[transition-state theory on rev-vdW-DF2//r²SCAN+rVV10] amorphous SiO2 with 4.1 OH per nm², reaction [C2H3O2]* + Hf(NO3)4 → NO3* + [C2H3O2]Hf(NO3)3 at a full inhibitor layer of acetic acid (bound by AcOH + OH* → C2H3O2* + H2O; 3.4 per nm²), less one molecule per cell,, 1.45 nm² cell, gas at 10 Pa (remark: not checked against measurements; one patch of a glass that a learned potential made; the slab has a lower form; with estimated vibrations): base-10 logarithm of the unimolecular rate constant from the adsorbed state in s⁻¹ at 250 °C = -7.3